Computed values

[r2SCAN meta-GGA] silver aluminum sulfide (P3m1), Cd_Ag center, 1 in 9: lattice parameter along the a axis = 3.529 Å, lattice parameter c = 6.877 Å, average distance from the dopant site to its 4 nearest neighbors = 2.661 Å, atomic volume change ΔΩ/Ω_0 = 1.058 %
[HISS] MgZn2P2(11-20) slab (P-3m1), 3.9 Å film: conduction band minimum below the vacuum level = 3.2 eV
[HSE06 hybrid DFT] CsClF2 (R-3m), I_Cl center, 1 in 8: computed maximum bandgap in the neighbourhood of the Fermi energy = 4.732 eV, computed gap between the highest occupied and lowest unoccupied levels = 4.732 eV
[r2SCAN+SOC] Rb2NaHgF6 (I4/m): DOS near E_F (about ±0.2 eV) = 0.793 states/eV per atom
[DFT-LDA] L12 Ni3Fe (Pm-3m), Re substituting for Ni, 1 in 24 (remark: doubtful): net spin magnetic moment per cell = 34.19 μ_B
[BEEF-vdW] CaMg3Ti4O12 (Pm) (remark: doubtful: the cell and its end members may not have kept one structure): energy relative to the composition-weighted average of CaTiO3 and MgTiO3 in their Pnma forms = 12.51 meV/atom
[r2SCAN meta-GGA] Gd3SbO3 (C2/m) (remark: not the ground state): DOS near E_F (about ±0.4 eV) = 0.051 states/eV per atom, near-E_F spin polarization = 19.59 %, largest single-site spin moment (m_max) = 6.918 μ_B
[r2SCAN meta-GGA] Hf3RhCo2Al3(10-10) slab (P-62m), 5.9 Å film: γ_surf = 2.4 J/m^2
[r2SCAN meta-GGA] PdNi3(11-20) slab (R-3m), 7.7 Å film: DOS near E_F (about ±0.2 eV) = 0.988 states/eV per atom, near-E_F spin polarization = -73.74 %, largest single-site spin moment (m_max) = 0.952 μ_B
[HSE06 hybrid DFT] ZrIr (Cmcm), (001) surface, 8.6 Å film: DOS near E_F (about ±0.2 eV) = 0.573 states/eV per atom
[MACE-MPA-0 (machine-learned potential)] La2PtNi4Sb3 (C222), Cd_Sb center (5-fold site), 1 in 9: substitution energy E_sub = 1.6 eV
[SCAN+rVV10] Ti4Ta3NbC8 (C2/m), P substituting for C (site 2 of 4), 6.25% P: DOS near E_F (about ±0.4 eV) = 0.310 states/eV per atom
[DFT-LDA] cobalt digermanide, (100)-oriented film, about 7 Å thick, with Pt for the outermost Co: computed E_gap = 0.0 eV
[DFT (PBEsol)] LaTlSSe (R3m): C13 = 29.42 GPa, C33 = 57.10 GPa, C44 = 24.35 GPa, isotropic Poisson ratio (VRH) = 0.282, longitudinal acoustic velocity (polycrystalline average) = 3.297 km/s, aggregate shear-wave velocity V_S = 1.816 km/s
[r2SCAN meta-GGA] AuAgF6 (P312), Cd_Ag center, 1 in 6: lattice parameter along the a axis = 5.138 Å, lattice parameter c = 5.113 Å, average distance from the dopant site to its 6 nearest neighbors = 2.227 Å, atomic volume change ΔΩ/Ω_0 = -0.469 %
[HSE12s] AsP3, Se substituting for As in a sheet, 1 in 12 (remark: doubtful): ionisation energy = 5.9 eV
[rMS-RPBEl] Sn3Ge5Si4 (Cm), Sb_Sn center (next to 3 Ge and 1 Sn), 1 in 9: computed gap between the highest occupied and lowest unoccupied levels = 0.000 eV
[r2SCAN meta-GGA] Na2CaBr4 (C2/m): computed E_gap = 4.9 eV
[r2SCAN meta-GGA] Y3Pt4Ge4 (C2/m), Y_i (q = 0) center, 33-atom cell: largest host-atom relaxation distance = 1.408 Å
[HISS] Rb3Mn2Br7(100) slab (I4/mmm), 7.9 Å film (remark: not the ground state): ionisation energy = 6.0 eV
[PBE0] Fe3AlInSi3 (P-1) (remark: doubtful: it includes the strain energy of another functional's geometry): energy relative to the composition-weighted average of Fe3Al2Si3 and Fe3In2Si3 in their P-1 forms = -14.59 meV/atom
[r2SCAN meta-GGA] Ti3TaMo8 (Immm), Pb_Mo center (next to 9 Mo, 2 Ta and 3 Ti), 1 in 24: lattice parameter along the a axis = 4.477 Å, lattice constant b = 8.930 Å, lattice parameter c = 9.655 Å, average distance from the dopant site to its 14 nearest neighbors = 2.986 Å, atomic volume change ΔΩ/Ω_0 = 1.436 %
[HSE06 hybrid DFT] BeCdZnTe3 (P3m1), (11-20) surface, 6.4 Å film: ionisation energy = 5.8 eV
[r2SCAN+D3(BJ)-ATM] SrIn2SnO6 (R3), Rb substituting for Sr, 1 in 4: net spin magnetic moment per cell = 1 μ_B, largest single-site spin moment (m_max) = 0.166 μ_B
[r2SCAN meta-GGA] CaYPd4In2 (P-6m2), Sc substituting for Ca, 1 in 4: substitution energy E_sub = -0.2 eV
[r2SCAN meta-GGA] LaPdGeN(100) slab (P4/nmm), 7.9 Å film: DOS near E_F (about ±0.2 eV) = 0.473 states/eV per atom
[r2SCAN meta-GGA] altaite (lead telluride), Zn_Pb center, 1 in 16: substitution energy E_sub = 0.6 eV
[HSE06 hybrid DFT] H2MnAsO5 (C2/c), neutral Li interstitial, 36-atom cell (remark: not the ground state): computed maximum bandgap in the neighbourhood of the Fermi energy = 1.425 eV, computed gap between the highest occupied and lowest unoccupied levels = 0.359 eV, net spin magnetic moment per cell = 17 μ_B, largest single-site spin moment (m_max) = 4.160 μ_B
[DFT (PBEsol)] YTiNbIr2 (I-4m2): DOS near E_F (about ±0.4 eV) = 0.673 states/eV per atom
[HSE06 hybrid DFT] AgCuF6(11-20) slab (R-3), 5.2 Å film: computed E_gap = 2.0 eV
[SCAN+rVV10] Al3BP2As2 (Pmm2), S substituting for P (next to 4 Al), 1 in 18: computed maximum bandgap in the neighbourhood of the Fermi energy = 0.983 eV, computed gap between the highest occupied and lowest unoccupied levels = 0.000 eV
[DFT (PBEsol)] K2TlPO4(100) slab (Imm2), 8.5 Å film: γ_surf = 0.4 J/m^2